Computed values

According to r2SCAN+rVV10, P incorporated on the Te sublattice (site 3 of 6) in ordered MoTe₁.₅S₀.₅ [Cm] (8.33% P doping) has an a of 27.96 Å, a length of lattice vector b of 3.427 Å, a c-axis length of 5.955 Å, an average distance from the dopant site to its 3 nearest neighbors of 2.409 Å and a volumetric strain based on volume per atom of -2.805 %.

At the PBEsol level, Hg incorporated on the Ag sublattice in AgInS₂ [Fdd2] ((110)-oriented, in-plane biaxial strain of -1%, 1 of 8 sites doped) shows an a of 8.122 Å, a length of lattice vector b of 8.389 Å, a c-axis length of 11.23 Å, an average distance from the dopant site to its 4 nearest neighbors of 2.574 Å and a volumetric strain based on volume per atom of 1.148 %.